First-principles data

PBEsol+DMFT run on CoPd3 (I4/mmm) finished: long-time d-shell moment in the paramagnet (maximum over sites) = 1.911 μB, largest instantaneous d-shell moment m_inst = 2.006 μB
rev-vdW-DF2 run on Pd3NiS8 (R-3m) finished: ΔE_f = -0.3 eV/atom
GGA-PBEsol run on sodium aluminum hydride (NaAlH4) (I41/a), (101) slab, 9.0 Å film finished: EA = 1.2 eV
DFT-LDA run on hafnium trisulfide (HfS3) (P21/m) finished: theoretical maximum gap around the Fermi energy = 0.876 eV, theoretical HOMO-LUMO gap = 0.876 eV; vs expt.: optical gap 2.8 eV (ZrSe3 type, optical absorption)